Computed values

Zn3InGaS6 in R3m | DFT-LDA | atomic volume: 19.9 A^3/atom